Computed values

| Formula | Space group | Case | Method | Remark | Defect formation energy [eV] |
|---|---|---|---|---|---|
| fct iron platinum | - | B_{i}⁰ center, Fe-rich chemical potentials, 32 atoms per supercell, biaxial ε∥ = +1.6% in (001) | SevenNet-0 (machine-learned potential) | - | 0.00 |
| WHf3C4 | R-3m | V_{W}⁰ center, relative to the pure elements, supercell of 32 atoms | GGA-PBE | - | 4.40 |
| Si4Ge3Sn | Pm | neutral Si interstitial, under +0.75% of biaxial strain in the (100) plane (on the ordered crystal's own axes), 32-atom cell, from the pure elements | GGA-PBEsol | doubtful: it includes the strain energy of another functional's geometry | 2.47 |
| B2AsSb | R3m | V_{B}⁰ center (next to 3 As and 1 Sb), relative to the pure elements, supercell of 28 atoms | GGA-PBEsol | - | 1.48 |
| ordered Hf0.5Zr0.5S0.5Se1.5 | P3m1 | Hf_{i}⁰ center, 24-atom supercell at +0.75% equibiaxial strain parallel to (0001), pure elements as reservoirs | PBE+D3(BJ) | - | -1.70 |
| ZnMg2O3 | P-3m1 | V_{O}⁰ center (next to 3 Mg and 3 Zn), relative to the pure elements, supercell of 24 atoms | r²SCAN | - | 5.79 |
| ordered AlP0.5As0.5 | R3m | Al_{P}⁰ center, in-plane biaxial strain of +4.5%, (0001) orientation (pseudocubic {111}), 28-atom simulation cell, elemental phases as reference | GGA-PBEsol | - | 3.35 |
| Nb3TaC3 | R3m | V_{Ta}⁰ center, biaxially strained by +1.5% in the (0001) plane (ordered-cell indices), supercell of 28 atoms, chemical potentials of the pure elements | GGA-PBE | - | 4.26 |